Si vacancy near the interface of nitrided SiO2 on 4H-SiC(11-20), 2.2 Å into the 4H-SiC from interface 1
functional: r²SCAN
remark: one site in one model; the defect moves or rebonds away from this site; includes a wider rearrangement of the stack; the same calculation in HSE06 missed its lab check
+2/+1 CTL referenced to the 4H-SiC VBM: 0.68 eV
+1/0 CTL referenced to the 4H-SiC VBM: 1.37 eV
0/-2 CTL referenced to the 4H-SiC VBM: 1.75 eV